First-principles data

| formula | system | theory | remark | formation energy with Fermi level in mid gap [eV] | most stable charge with Fermi level in mid gap [e] |
|---|---|---|---|---|---|
| zinc blende Ge0.5Si0.5 | Na_{Ge}, using elemental reference phases for the atomic chemical potentials | rev-vdW-DF2 with HSE06 band edges | not converged with the cell's size; not checked against measurements | 3.39 | -1 |